Simulation summary

crystal, space group, system, method, computed electronic band gap [eV], observed
zincblende magnesium selenide, F4̄3m, "biaxial ε_∥ = +2.4%, (111) plane", DFT-HSE06, 3.33, "unstrained MgSe (zinc blende, F-43m): band gap 4.05 eV (300 K)"
TiGeO4, I-4m2, +2.4% biaxial strain in the (001) plane, HSEsol, 3.90, -
TiPd5P, P4/mmm, -, DFT-HSE06, 0.00, -
GeSiC2, P-4m2, -, evGW0@PBEsol, 2.30, -